compound	space group	system	theory	remark	result	measured
B20 NiSi	P213	Al substituting for Ni, 12.5% Al	SCAN	-	density of states within about 0.4 eV of the Fermi level 0.406 states/eV per atom	-
TaW	-	thin (010)-oriented layer, about 12 Å thick ({110} on the underlying cubic axes), with Mo for the outermost Ta	DFT (PBE)	-	density of states within about 0.2 eV of the Fermi level 0.683 states/eV per atom	-
PbS2Zn	Cm	(010) surface, 5.7 Å film	RPBE	doubtful: it includes the strain energy of another functional's geometry	surface energy 0.36 J/m²	-
Cu2LiNaO4	P-1	neutral oxygen vacancy (V_O) (4-fold site), 24-atom cell	DFT (PBE)	-	largest shift of a host atom 0.317 Å	-
K2O (dipotassium monoxide)	P-3	(0001) surface, 4.5 Å film	PBE+D3(BJ)	-	ionization potential 1.63 eV	-
MgZnSiGeO6	R3	-	MACE-MPA-0 (machine-learned potential)	-	formation energy -2.28 eV per atom	-
ordered Ru2Ge0.5Si0.5	Pmn21	-	MACE-MPA-0 (machine-learned potential)	-	volume 13.6 Å³ per atom	-
ordered MoSe0.5Te1.5	P-3m1	neutral oxygen interstitial defect (O_i), 36-atom cell, from the pure elements	rev-vdW-DF2	-	formation energy -1.06 eV	-
NbAsP	C2/m	neutral As-on-Nb antisite, 36-atom cell	DFT (PBE)	-	density of states within about 0.4 eV of the Fermi level 0.247 states/eV per atom	-
ordered AlAs0.5P0.5	Pmc21	-	DFT (PBEsol)	-	energy of mixing from AlAs and AlP in the P63mc structure 3.949 meV/atom	-
Bi2Pb3Sb4Te12	-	two-dimensional structure	MACE-MPA-0 (machine-learned potential)	doubtful: the cell and its end members may not have kept one structure	energy of mixing from PbBi2Te4 and PbSb2Te4 as such sheets -1.237 meV/atom	-
CrPSe4	C2/m	two-dimensional structure, 2 layers	HSE06 hybrid DFT	-	theoretical band gap 1.00 eV	-
Co3Fe4Pd	Im-3m	-	DFT (PBEsol)	-	density of states within about 0.4 eV of the Fermi level 0.932 states/eV per atom; spin polarisation near the Fermi level -67.00 %; largest spin moment on one atom 2.819 μB	-
L10 PdNi	P4/mmm	(110) surface, 5.6 Å film	r2SCAN+rVV10	-	density of states within about 0.2 eV of the Fermi level 1.152 states/eV per atom; spin polarisation near the Fermi level -80.85 %; largest spin moment on one atom 1.051 μB	-
InPd3	-	thin (100)-oriented layer, about 8 Å thick ({110} on the underlying tetragonal axes), with Ta for the outermost In	DFT (PBEsol)	-	density of states within about 0.2 eV of the Fermi level 0.626 states/eV per atom	-
InGaZnO4 (indium gallium zinc oxide)	R3m	neutral indium-on-gallium antisite (In_Ga), 28-atom cell	DFT (PBE)	-	mean outward shift of the defect site's first shell of neighbours 0.126 Å; largest shift of a host atom 0.154 Å	-
Al2SeS	R3m	neutral Se-on-S antisite, 28-atom cell, from the pure elements	PBE+D3(BJ)	-	formation energy 0.48 eV	-
PdSi (palladium monosilicide)	P213	(001) surface, 4.8 Å film	DFT (PBEsol)	-	theoretical band gap 0.00 eV	bulk PdSi (B31, Pnma): band gap 0 eV (a metal, no gap)
Hf2N5Ti2Zr	Imm2	-	PET-OMat-S (machine-learned potential)	-	volume 11.0 Å³ per atom	-
CoFe4	I4/m	neutral cobalt vacancy (V_Co), 25-atom cell	HSE06 hybrid DFT	-	net spin moment of the cell 65.69 μB; largest spin moment on one atom 3.138 μB	-
CoPd	P-6m2	(11-20) surface, 5.3 Å film	MACE-MPA-0 (machine-learned potential)	-	surface energy 1.64 J/m²	-
PdS4Se2Ta2	-	arsenic substitutional on selenium (As_Se) (10-fold site) in a sheet, 25% As	DFT (PBEsol)	doubtful	work function 5.13 eV	-
β-NaFeO2-type magnesium silicon nitride	-	copper substitutional on magnesium (Cu_Mg), 1 in 8	DFT (PBEsol)	-	substitution energy 3.71 eV	-
InGaSe2	P4/mmm	I substituting for Se (next to 2 Ga and 4 In), 1 in 16	r2SCAN meta-GGA	-	density of states within about 0.4 eV of the Fermi level 0.393 states/eV per atom	-